Compound; System; Functional; Interatomic distance across the newly formed Si–Cl bond in the relaxed product [angstrom]
Si(110), with one H on each top Si atom; reaction Si-H* + HfCl4 → Si-Cl* + HfHCl3, 1.25 nm² cell; r²SCAN+rVV10; 2.09